Computed values

According to DFT (r2SCAN), WMoAl2B2 (Amm2, No. 38) has a volumetric mass density of 8.52 g/cm3, a formation energy ΔEcp relative to the most competing phases of -3 meV per atom, a cohesive energy per atom of 5.93 eV/atom and a N(EF) of 0.20 per eV per atom.

At the DFT (r2SCAN) level, NdYbHf2Si8C3N11 (P1, No. 1) shows a volumetric mass density of 6.14 g/cm3 and a formation energy ΔEcp relative to the most competing phases of 13 meV per atom.

According to DFT (r2SCAN), bismuth orthoniobate (P2/c, No. 13) has a volumetric mass density of 7.66 g/cm3, a formation energy ΔEcp relative to the most competing phases of 17 meV per atom and a cohesive energy per atom of 5.63 eV/atom. In experiments on BiNbO4 (phase not stated), the density is 7.297 g/cm³ (from XRD lattice parameters).

According to DFT (r2SCAN), La2ZnGeC6 (P-6m2, No. 187) has a volumetric mass density of 5.48 g/cm3, a formation energy ΔEcp relative to the most competing phases of -9 meV per atom, a cohesive energy per atom of 6.25 eV/atom and a N(EF) of 0.18 per eV per atom.